Computed values

Compound & Space group & Case & Method & Result \\
\hline
Ba3P14 & C2 & - & r²SCAN+rVV10 & density 2.99 g cm⁻³; atomisation energy per atom 3.83 eV/atom \\
NiCo2O3 & P-3m1 & - & r²SCAN+rVV10 & calculated E_g (direct) 1.40 eV \\
Ba2NiIrO6 & P63mc & - & r²SCAN+U & ΔE_f -2.0 eV/atom \\
Cs3Sn3SiCl13 & Pm & - & HSEsol & ΔE_f -1.5 eV/atom \\
KBi(SeO4)2 & R-3 & - & r2SCAN & density 4.74 g cm⁻³; decomposition energy ΔE_d (compound minus competing phases) 27 meV per atom; atomisation energy per atom 3.67 eV/atom \\
KAu3S2 & P-3m1 & - & HSEsol & calculated E_g (direct) 2.56 eV; calculated band gap including spin-orbit coupling 1.85 eV; density 7.21 g cm⁻³; decomposition energy ΔE_d (compound minus competing phases) 2 meV per atom \\
Cs2ScIBr6 & Fm-3m & no spin & r²SCAN+rVV10 & density 3.86 g cm⁻³; atomisation energy per atom 3.05 eV/atom; DOS at E_F 1.005 per eV per atom \\
CsAlTi2O6 & P-1 & - & r²SCAN+rVV10 & compression modulus 83 GPa \\